DFT results

* tetragonal NiPtFe6 (space group #123), P4/mmm order with 67% unlike pairs: AM05 (remark: doubtful: it includes the strain energy of another functional's geometry) E − E(Fm-3m ordering) -11.87 meV atom⁻¹
* tetragonal TaNiF6 (space group #123), P4/mmm order with 33% unlike pairs: r2SCAN meta-GGA (remark: doubtful: the reference from which the result counts may be unsound) E − E(Fm-3m ordering) 216.0 meV atom⁻¹
* tetragonal ordered Mg0.5Zn0.5Pd (space group #123), P4/mmm order with 67% unlike pairs: DFT-LDA (remark: doubtful: it includes the strain energy of another functional's geometry) E − E(Fm-3m ordering) -13.98 meV atom⁻¹
* tetragonal In2MoNaF6 (space group #123), P4/mmm order with 67% unlike pairs: MACE-MPA-0 (machine-learned potential) E − E(Fm-3m ordering) 56.03 meV atom⁻¹
* tetragonal TaZrK2N6 (space group #123), P4/mmm order with 33% unlike pairs: HSE06 hybrid DFT (remark: doubtful: it includes the strain energy of another functional's geometry) E − E(Fm-3m ordering) 25.14 meV atom⁻¹
* tetragonal SnMgF6 (space group #123), P4/mmm order with 67% unlike pairs: DFT-LDA (remark: doubtful: it includes the strain energy of another functional's geometry) E − E(Fm-3m ordering) 91.11 meV atom⁻¹
* tetragonal Fe3Mn (space group #123): DFT-LDA (remark: doubtful: it includes the strain energy of another functional's geometry) E − E(Fm-3m ordering) -13.13 meV atom⁻¹
* tetragonal AlMoNb2 (space group #131): LAK (remark: doubtful: it includes the strain energy of another functional's geometry) E − E(Fm-3m ordering) -17.81 meV atom⁻¹
* TaTiW2 (space group P4/mmm): PET-OMat-S (machine-learned potential) E − E(Fm-3m ordering) 9.577 meV atom⁻¹
* CrAlF6 (space group P4/mmm), P4/mmm order with 33% unlike pairs: SevenNet-0 (machine-learned potential) E − E(Fm-3m ordering) 23.27 meV atom⁻¹
* cubic AgCo2Nb (space group #221): DFT-LDA (remark: doubtful: it includes the strain energy of another functional's geometry) E − E(Fm-3m ordering) 5.735 meV atom⁻¹
* tetragonal CuPt6Sb (space group #123), P4/mmm order with 33% unlike pairs: DFT-LDA (remark: doubtful: it includes the strain energy of another functional's geometry) E − E(Fm-3m ordering) -11.49 meV atom⁻¹
* tetragonal RuTiBa2O6 (space group #123), P4/mmm order with 67% unlike pairs: DFT (PBEsol) (remark: doubtful) E − E(Fm-3m ordering) 1.827 meV atom⁻¹
* cubic InPt2Zr (space group #221): r2SCAN meta-GGA (remark: doubtful) E − E(Fm-3m ordering) 43.47 meV atom⁻¹
* tetragonal ordered Ca3Sn0.5Si0.5O (space group #123), P4/mmm order with 33% unlike pairs: vdW-DF-C09 (remark: doubtful: it includes the strain energy of another functional's geometry) E − E(Fm-3m ordering) -3.649 meV atom⁻¹
* cubic AlCo2Mn (space group #221): mBEEF (remark: doubtful: it includes the strain energy of another functional's geometry) E − E(Fm-3m ordering) 47.33 meV atom⁻¹
* tetragonal AlZnIr2 (space group #131): rVV10 (remark: doubtful: it includes the strain energy of another functional's geometry) E − E(Fm-3m ordering) 2.470 meV atom⁻¹
* cubic GaNi2Mg (space group #221): r2SCAN+rVV10 (remark: doubtful) E − E(Fm-3m ordering) 9.594 meV atom⁻¹
* MgZrF6 (space group P4/mmm), P4/mmm order with 33% unlike pairs: AM05 (remark: doubtful: it includes the strain energy of another functional's geometry) E − E(Fm-3m ordering) 273.7 meV atom⁻¹
* tetragonal LuLiCs2I6 (space group #123), P4/mmm order with 33% unlike pairs: r2SCAN meta-GGA E − E(Fm-3m ordering) 61.49 meV atom⁻¹
* Ba2TiSnO6 (space group P4/mmm), P4/mmm order with 33% unlike pairs: r2SCAN meta-GGA E − E(Fm-3m ordering) 10.59 meV atom⁻¹
* tetragonal InLuCs2I6 (space group #123), P4/mmm order with 67% unlike pairs: SevenNet-l3i5+D3(BJ) (machine-learned potential) E − E(Fm-3m ordering) 34.32 meV atom⁻¹
* Hf6ZrTiN2 (space group P4/mmm), P4/mmm order with 33% unlike pairs: PET-OMat-S (machine-learned potential) E − E(Fm-3m ordering) -6.154 meV atom⁻¹
* tetragonal HgPbCs2Cl6 (space group #123), P4/mmm order with 33% unlike pairs: PBEsol+D3 (remark: doubtful: it includes the strain energy of another functional's geometry) E − E(Fm-3m ordering) 14.09 meV atom⁻¹